Calculations on an O atom (bonded to 3 In; 1.81 Å from the defect) at interstitial H (charge -1; as a hydroxyl; nearest metals In at 2.5 Å, In at 2.7 Å, In at 2.8 Å, In at 3.2 Å and In at 3.3 Å) in amorphous In-Ga-Zn-O (In:Ga:Zn = 4:1:1) with DFT-r2SCAN (remark: such values missed their lab check; a learned potential made the glass; metals trap two of the electrons, and in HSE06 such forms are almost never as stable as charge +1; includes a lasting rearrangement of the glass) yield a ¹⁷O quadrupolar coupling constant C_Q of 4.16 MHz and a η (EFG) of 0.38.